First-principles data

We ran r2SCAN+rVV10 on wurtzite GaN with Ca on 25% of the cation sites and Si on 25% of the cation sites (stress-free, one quasi-random Ga24Ca12Si12N48 cell, single domain) (remark: this method missed its lab check) and found that its piezoelectric tensor component d33 is 7.5 pm/V, its piezoelectric tensor component d31 is -3.2 pm/V, its piezoelectric tensor component d15 is -3.0 pm/V and its piezoelectric strain coefficient d33,f of a laterally clamped film, along c is 4.90 pm/V. We ran r2SCAN+rVV10 on wurtzite GaN with Ca on 16.7% of the cation sites and Hf on 16.7% of the cation sites (stress-free, one quasi-random Ga32Ca8Hf8N48 cell, single domain) (remark: this method missed its lab check) and found that its piezoelectric tensor component d33 is 11.5 pm/V, its piezoelectric tensor component d31 is -5.0 pm/V, its piezoelectric tensor component d15 is -4.5 pm/V and its piezoelectric strain coefficient d33,f of a laterally clamped film, along c is 6.39 pm/V. When GaN (wurtzite), Ca content 16.7% and Ti content 16.7% of cation sites (stress-free, Ga32Ca8Ti8N48 SQS supercell, one configuration, monodomain) is calculated with DFT-LDA (remark: the same calculation in r2SCAN+rVV10 missed its lab check), the piezoelectric tensor component d33 is 9.0 pm/V, the piezoelectric tensor component d31 is -3.9 pm/V, the piezoelectric tensor component d15 is -4.4 pm/V and the piezoelectric strain coefficient d33,f of a laterally clamped film, along c is 5.29 pm/V. When ZrO2 in the polar orthorhombic Pca2_1 structure with Al replacing 6.25% of the cations and O vacancies on 1.56% (compensating) and 1.56% (uncompensated) of the O sites (at zero stress, single quasirandom Zr30Al2O62 supercell without domain walls, tensor axes: 1 long axis, 3 along P (P = 0 in fluorite)) is calculated with r2SCAN meta-GGA (remark: not checked against measurements; uncertain, as one strain is very soft), the piezoelectric tensor component d33 is -1.9 pm/V, the piezoelectric tensor component d31 is -4.6 pm/V, the piezoelectric tensor component d32 is -2.5 pm/V, the piezoelectric tensor component d15 is -7.3 pm/V and the piezoelectric tensor component d24 is 13.0 pm/V. When Al- and F-doped o-HfO2 (Pca2₁), Al on 12.5% of cation sites and F on 6.25% of anion sites (at zero stress, single quasirandom Hf28Al4O60F4 supercell without domain walls, tensor axes: 1 long axis, 3 along P (P = 0 in fluorite)) is calculated with r2SCAN meta-GGA (remark: not checked against measurements; a more distorted form of the stress-free polar phase is lower; uncertain, as one strain is very soft), the piezoelectric tensor component d33 is -3.1 pm/V, the piezoelectric tensor component d31 is -14.6 pm/V, the piezoelectric tensor component d32 is -0.8 pm/V, the piezoelectric tensor component d15 is -15.7 pm/V and the piezoelectric tensor component d24 is 4.1 pm/V. We ran GGA-PBEsol on w-ZnO:Ca with Ca at 4.17% of cation sites (stress-free, Zn46Ca2O48 SQS supercell, one configuration, monodomain) (remark: the same calculation in r2SCAN+rVV10 missed its lab check) and found that its piezoelectric tensor component d33 is 13.5 pm/V, its piezoelectric tensor component d31 is -6.6 pm/V, its piezoelectric tensor component d15 is -13.8 pm/V and its piezoelectric strain coefficient d33,f of a laterally clamped film, along c is 6.40 pm/V. When polar orthorhombic ZrO2 (space group 29) with a cation-site Ti fraction of 25% (at zero stress, single quasirandom Zr24Ti8O64 supercell without domain walls, tensor axes: 1 long axis, 3 along P (P = 0 in fluorite)) is calculated with DFT-LDA (remark: not checked against measurements; uncertain, as one strain is very soft; functionals disagree widely), the piezoelectric tensor component d33 is -3.4 pm/V. When w-AlN:Yb with Yb at 25% of cation sites (stress-free, Al36Yb12N48 SQS supercell, one configuration, monodomain) is calculated with GGA-PBEsol (remark: the same calculation in r2SCAN+rVV10 missed its lab check), the piezoelectric tensor component d33 is 15.1 pm/V, the piezoelectric tensor component d31 is -6.1 pm/V, the piezoelectric tensor component d15 is -4.0 pm/V and the piezoelectric strain coefficient d33,f of a laterally clamped film, along c is 8.80 pm/V. When wurtzite Al0.67Sc0.33N with Ti on 6.25% of the cation sites and compensating vacancies on 2.08% of the cation sites (stress-free, one quasi-random Al28Sc16Ti3N48 cell, single domain) is calculated with r2SCAN+rVV10 (remark: this method missed its lab check), the piezoelectric tensor component d33 is 38.2 pm/V, the piezoelectric tensor component d31 is -12.8 pm/V, the piezoelectric tensor component d15 is -1.3 pm/V and the piezoelectric strain coefficient d33,f of a laterally clamped film, along c is 18.00 pm/V. When polar Pca2₁ Hf0.5Zr0.5O2 with cation-site fractions of 3.12% In and 3.12% Ta (at zero stress, single quasirandom Hf15Zr15InTaO64 supercell without domain walls, tensor axes: 1 long axis, 3 along P (P = 0 in fluorite)) is calculated with r2SCAN+rVV10 (remark: not checked against measurements), the piezoelectric tensor component d33 is -2.3 pm/V, the piezoelectric tensor component d31 is -3.1 pm/V, the piezoelectric tensor component d32 is -2.2 pm/V, the piezoelectric tensor component d15 is -2.8 pm/V, the piezoelectric tensor component d24 is 7.3 pm/V and the piezoelectric strain coefficient d33,f of a laterally clamped film, along c is -3.97 pm/V. When wurtzite AlN alloyed with In at 8.33% of cation sites, where In-containing and In-free basal cation planes alternate (fully relaxed Al44In4N48 supercell, single-domain) is calculated with r2SCAN meta-GGA (remark: the same calculation in r2SCAN+rVV10 missed its lab check), the piezoelectric tensor component d33 is 4.9 pm/V, the piezoelectric tensor component d31 is -2.1 pm/V, the piezoelectric tensor component d15 is -2.8 pm/V and the piezoelectric strain coefficient d33,f of a laterally clamped film, along c is 3.69 pm/V. We ran r2SCAN meta-GGA on polar orthorhombic ZrO2 (space group 29) with a cation-site Ce fraction of 3.12% (at zero stress, single quasirandom Zr31CeO64 supercell without domain walls, tensor axes: 1 long axis, 3 along P (P = 0 in fluorite)) (remark: not checked against measurements) and found that its piezoelectric tensor component d33 is -2.1 pm/V, its piezoelectric tensor component d31 is -3.8 pm/V, its piezoelectric tensor component d32 is -3.0 pm/V, its piezoelectric tensor component d15 is -3.5 pm/V, its piezoelectric tensor component d24 is 8.7 pm/V and its piezoelectric strain coefficient d33,f of a laterally clamped film, along c is -4.09 pm/V. We ran HSE06 hybrid DFT on w-ZnO with 4.17% Ge and 4.17% compensating vacancies on the cation sublattice (stress-free, Zn44Ge2O48 SQS supercell, one configuration, monodomain) (remark: the same calculation in r2SCAN+rVV10 missed its lab check) and found that its piezoelectric tensor component d33 is 10.6 pm/V, its piezoelectric tensor component d31 is -5.2 pm/V, its piezoelectric tensor component d15 is -10.0 pm/V and its piezoelectric strain coefficient d33,f of a laterally clamped film, along c is 5.86 pm/V. When polar orthorhombic (Pca21) ZrO2 with Al on 3.12% of the cation sites, Y on 3.12% of the cation sites and compensating vacancies on 1.56% of the O sites (stress-free, one quasi-random Zr30AlYO63 cell, single domain, axis 1 the long one and 3 along the polarization as counted from fluorite) is calculated with GGA-PBEsol (remark: not checked against measurements), the piezoelectric tensor component d33 is -2.6 pm/V, the piezoelectric tensor component d31 is -2.9 pm/V, the piezoelectric tensor component d32 is -2.8 pm/V, the piezoelectric tensor component d15 is -2.9 pm/V, the piezoelectric tensor component d24 is 11.6 pm/V and the piezoelectric strain coefficient d33,f of a laterally clamped film, along c is -4.32 pm/V. We ran r2SCAN meta-GGA on w-AlN:Sc with Sc at 50% of cation sites (stress-free, Al24Sc24N48 SQS supercell, one configuration, monodomain) and found that its piezoelectric tensor component d33 is 94.8 pm/V, its piezoelectric tensor component d31 is -31.5 pm/V, its piezoelectric tensor component d15 is -1.1 pm/V and its piezoelectric strain coefficient d33,f of a laterally clamped film, along c is 27.71 pm/V. We ran r2SCAN meta-GGA on polar Pca2₁ ZrO2 with cation-site fractions of 12.5% Y and 6.25% W (at zero stress, single quasirandom Zr26Y4W2O64 supercell without domain walls, tensor axes: 1 long axis, 3 along P (P = 0 in fluorite)) (remark: not checked against measurements) and found that its piezoelectric tensor component d33 is -2.6 pm/V, its piezoelectric tensor component d31 is -6.6 pm/V, its piezoelectric tensor component d32 is -2.7 pm/V, its piezoelectric tensor component d15 is -5.8 pm/V, its piezoelectric tensor component d24 is 7.8 pm/V and its piezoelectric strain coefficient d33,f of a laterally clamped film, along c is -5.11 pm/V.